DFT results

TiSiC2 (space group R3m), +1.6% [11-20] uniaxial strain | GLLB-SC (remark: doubtful) | average electron effective mass 0.90 m₀
ordered MoS1.5Te0.5 (space group Imm2), +1.6% [100] uniaxial strain | PBE+D3(BJ) | average electron effective mass 0.62 m₀